Computed values

Pd4NiCuSn2 in Pmmm
functional: HISS
lowest Γ-point phonon frequency excluding acoustic modes (imaginary reported as negative): 80.26 1/cm

A15 Nb₃Au, biaxial ε∥ = -3%, (111) plane
functional: DFT (PBEsol)
DOS near EF (about ±0.2 eV): 1.262 states/eV per atom
elastic strain energy: 21.73 meV per atom
mean in-plane normal stress in the tension-positive convention: -7.264 GPa

K₆OSe₂ in P3̄m1
functional: DFT (PBEsol)
computed minimum direct energy gap: 1.677 eV

Mn2HfTeO8 in Cmmm, spins ferromagnetic
functional: mBEEF
V/N: 11.1 Å3/atom

LiZrPdAl in P4̄3m
functional: DFT (PBEsol)
formation energy from the elements: -0.51 eV atom⁻¹

SnHfBr₆ in C2/m
functional: SCAN
computed minimum direct energy gap: 2.596 eV

Ba₂IrCuIn₄ in Amm2
functional: DFT (r2SCAN)
DOS near EF (about ±0.2 eV): 0.500 states/eV per atom

Pt₄Ag₃Sn in I4/mmm, biaxial ε∥ = -2.4%, (110) plane
functional: DFT (r2SCAN)
computed E_gap: 0.00 eV

CaCuFeGe2 in I-4m2
functional: DFT-LDA
remark: not the ground state
net magnetic moment μ: 0.36 μB/atom

Rh₃Ni₃Ag₂Al₈ in P4/mmm
functional: hybrid DFT (HSE06)
V/N: 13.4 Å3/atom

PbCdSeTe in P3m1
functional: PET-OMAD-S (machine-learned potential)
remark: without LO-TO splitting
highest-frequency Γ mode without LO–TO splitting: 169 1/cm

LaAuTe₂ in Pc
functional: hybrid DFT (HSE06)
V/N: 38.4 Å3/atom

HfZrMoN₂ in Cm
functional: r2SCAN+rVV10
DOS near EF (about ±0.2 eV): 0.250 states/eV per atom

C₂H₄FNS in P1̄
functional: HSE06+D3
remark: doubtful: two programs disagree under rev-vdW-DF2
c: 7.668 angstrom
shortest center-to-vertex distance in the H coordination polyhedron: 1.012 angstrom

CsGeS₃ in P1̄
functional: PET-OMat-S (machine-learned potential)
lowest Γ-point phonon frequency excluding acoustic modes (imaginary reported as negative): 37.94 1/cm

LaAg₂Cd₂ in I4/mmm
functional: SG4
DOS near EF (about ±0.2 eV): 0.698 states/eV per atom

Hf₂TaSe₆ in R3̄, biaxial ε∥ = -1.6%, (0001) plane
functional: HSE06+D3(BJ)
computed E_gap: 0.00 eV

CaAg6Ge2 in P4/mmm
functional: SOGGA
computed E_gap: 0.00 eV

Pb₂YNbO₆ in C2/m
functional: hybrid DFT (HSE06)
onset of the high-absorption region (α ≥ 10/μm): 4.370 eV
reflectance at 589 nm: 16.45 %
n(589 nm): 2.364
extinction coefficient κ (λ = 589 nm): 0.000
n(193 nm): 2.432
extinction coefficient κ (λ = 193 nm): 1.569

Li2CuIn in F-43m, on the lattice of Li2AgIn
functional: WC
DOS near EF (about ±0.2 eV): 0.354 states/eV per atom
mean Fermi velocity ⟨vF⟩: 9.347 10⁵ m/s

ordered Ga₀.₆₂₅Al₀.₃₇₅Te₀.₃₇₅Se₀.₆₂₅ in P3m1
functional: rev-vdW-DF2
orientationally averaged effective hole mass (harmonic average): 0.297 m0

InVO₄ in Cmcm, biaxial ε∥ = +3%, (001) plane
functional: hybrid DFT (HSE06)
computed E_gap: 4.68 eV

PtAlIn in P4/nmm, +2.25% uniaxial strain along [100], other dimensions held
functional: SCAN
DOS near EF (about ±0.2 eV): 0.385 states/eV per atom

MgY₂ in I4/mmm, biaxial ε∥ = +0.75%, (100) plane
functional: DFT (r2SCAN)
V/N: 29.9 Å3/atom